Simulation summary

InAl₃AsSb₃ [Pmm2, no. 25], with the lattice vectors of InAl₃PSb₃ by PBEsol => average distance from each atom to its closest neighbor 2.601 Å, ⟨d⟩ from the As site to its 4 NNs 2.510 Å
Co₃Pt₃Cu [Cm, no. 8], +6.75% shear deformation between [001] and [010] by PBEsol => average distance from each atom to its closest neighbor 2.507 Å, smallest first-neighbour distance of copper 2.513 Å, maximum first-shell Cu–neighbour separation r_max 2.738 Å
PtCoO2 [R-3m], -3% uniaxial strain along [1-100], other dimensions held by r2SCAN => average distance from each atom to its closest neighbor 1.900 Å, smallest first-neighbour distance of cobalt 1.870 Å, maximum first-shell Co–neighbour separation r_max 1.883 Å
YSc₂Al₂N₅ [R3m, no. 160], -3% (0001) biaxial strain, out-of-plane dimension fixed by r2SCAN => average distance from each atom to its closest neighbor 2.142 Å, smallest first-neighbour distance of aluminum 2.065 Å, maximum first-shell Al–neighbour separation r_max 2.094 Å
SiO₂ (silica) [P2₁, no. 4], +4.5% shear deformation between [100] and [010] by r2SCAN => average distance from each atom to its closest neighbor 1.608 Å, smallest first-neighbour distance of oxygen 1.602 Å, maximum first-shell O–neighbour separation r_max 1.615 Å
HfTi2Cr2N5 [R3m], on the lattice of HfTi2Mo2N5 by r2SCAN (remark: doubtful) => average distance from each atom to its closest neighbor 2.142 Å, ⟨d⟩ from the Cr site to its 6 NNs 2.131 Å
Fe₅CoNi [Cm, no. 8], -4.5% (100) biaxial strain, out-of-plane dimension fixed by r2SCAN => average distance from each atom to its closest neighbor 2.356 Å, smallest first-neighbour distance of nickel 2.366 Å, maximum first-shell Ni–neighbour separation r_max 2.856 Å
Ru6CoCu [Pm-3], on the lattice of Ru6CoAg by r2SCAN => average distance from each atom to its closest neighbor 2.481 Å, ⟨d⟩ from the Cu site to its 12 NNs 2.696 Å